ZnSiN2 (R-3m), +0.8% biaxial strain in the (0001) plane by PBEsol on HSE06 bands+SOC => directionally averaged electron mobility at room temperature 143.6 cm² V⁻¹ s⁻¹, mean mobility of electrons parallel to the strained plane at room temperature 141.4 cm² V⁻¹ s⁻¹, μe,⊥(300 K) along the strain-plane normal 148.1 cm² V⁻¹ s⁻¹